DFT results

Crystal & Space group & System & Method & Average distance from each atom to its closest neighbor [angstrom] & Geometric slab thickness excluding atomic radii [angstrom] & Shortest nearest-neighbor distance [angstrom] \\
\hline
Cs3RbK2Sb2 & P3m1 & (11-20) surface, 9.2 Å film & PBEsol & 3.619 & 7.132 & 3.394 \\
tetragonal NbSn2(100) surface & I4/mmm, #139 & 7.3 Å film & r2SCAN & 2.812 & 5.863 & 2.709 \\
orthorhombic HfCo6Zn5(010) surface & Cmmm, #65 & 12.2 Å film & PBEsol & 2.456 & 10.40 & 2.440 \\
rhombohedral LiSnS2(10-10) surface & R-3m, #166 & 8.7 Å film & r2SCAN & 2.470 & 9.009 & 2.348 \\